Simulation summary

PBEsol predicts that MnFe<sub>3</sub>PtNi<sub>3</sub> in Imm2 (+0.5% (001) biaxial strain) has an atomic volume of 11.5 Å³/atom.
r2SCAN predicts that AgPtAu<sub>6</sub> in I4/mmm (with the lattice vectors of MgPtAu<sub>6</sub>) has a B<sub>0</sub> of 166 GPa.
PBEsol gives Li<sub>5</sub>Co<sub>2</sub>S<sub>4</sub>Br in Imm2 an atomic volume of 16.2 Å³/atom.
mBEEF gives CuMnZrS<sub>4</sub> in Imma a magnetic moment of 0.57 μB/atom.
GFN1-xTB (tight binding) predicts that Cu<sub>2</sub>ZnCl<sub>4</sub> in I-42m has a B<sub>0</sub> of 21 GPa.
r2SCAN gives BeCd<sub>2</sub>Se<sub>2</sub>Te in P3m1 an atomic volume of 26.8 Å³/atom.
TM gives HfPd<sub>3</sub> in Pm-3m a DOS near E<sub>F</sub> (about ±0.2 eV) of 0.199 states/eV per atom and a mean carrier speed at the Fermi energy of 3.484 10⁵ m/s.
rSCAN gives Sn<sub>6</sub>Ge<sub>5</sub>Pb in P3m1 (remark: doubtful: it includes the strain energy of another functional's geometry) a formation enthalpy of 0.15 eV per atom.
PBEsol gives Ti<sub>2</sub>Cr<sub>2</sub>C<sub>3</sub> in R3m an atomic volume of 10.0 Å³/atom.
SevenNet-l3i5 (machine-learned potential) predicts that Fe<sub>3</sub>CoPd<sub>4</sub> in P4/mmm has a B<sub>0</sub> of 193 GPa.
PBEsol gives CaZr<sub>4</sub>N<sub>5</sub> in I4/m (remark: without LO-TO splitting) an ω<sub>max</sub>(Γ) of 568 cm-1.
PBEsol+D3(BJ) predicts that NaZnSeH in R-3m has an atomic volume of 17.0 Å³/atom.
HSE06 predicts that Pb3STeSe in C2/m, No. 12 (+2.4% isotropic strain within the (100) plane) has a computed E<sub>g</sub> of 0.70 eV.
LDA gives Ta<sub>4</sub>Ni in I4/m a DOS near E<sub>F</sub> (about ±0.2 eV) of 1.081 states/eV per atom.
MACE-MPA-0 (machine-learned potential) gives Pd<sub>4</sub>AuIn in C2/m an atomic volume of 16.5 Å³/atom.
HSE06 gives indium monoantimonide (InSb) in R3m (with the lattice vectors of BiSb) a computed E<sub>g</sub> of 0.00 eV. In the lab, unstrained InSb (cubic, F-43m) shows a band gap of 0.18 eV (300 K).
BEEF-vdW gives TiW<sub>2</sub>Al<sub>5</sub> in P4/mmm (-0.5% [110] uniaxial strain) a computed E<sub>g</sub> of 0.00 eV.
PBEsol gives Gd<sub>3</sub>TiO in P-4m2 (remark: doubtful) a DOS near E<sub>F</sub> (about ±0.4 eV) of 1.144 states/eV per atom and a maximum spin magnetic moment on a single atom of 6.851 μB.
HSE06 predicts that CaLa<sub>2</sub>PbO<sub>6</sub> in R-3 has a formation enthalpy of -2.67 eV per atom.
PBEsol gives CaCrRh<sub>2</sub> in P4/mmm an atomic volume of 15.8 Å³/atom.
PBEsol predicts that Pd<sub>2</sub>CuIn<sub>2</sub> in C2/m (with the lattice vectors of Au<sub>2</sub>CuIn<sub>2</sub>) has an avg. NN distance r<sub>NN</sub> of 2.750 Å and a Pd-site bond length averaged over the 12 nearest neighbours of 2.924 Å.
SevenNet-l3i5 (machine-learned potential) predicts that VNbTaO<sub>6</sub> in P4<sub>2</sub>nm (remark: not the ground state) has a frequency of the lowest Γ-point optical mode (negative values denote imaginary frequencies) of 38.02 cm-1.
PBEsol gives L12-ordered CoNi<sub>3</sub> (remark: doubtful: the cell is unstable against strain in DFT) a B<sub>0</sub> of 237 GPa.
HSE06 gives VRe in R-3m (remark: doubtful: it includes the strain energy of another functional's geometry) a formation enthalpy of -0.08 eV per atom.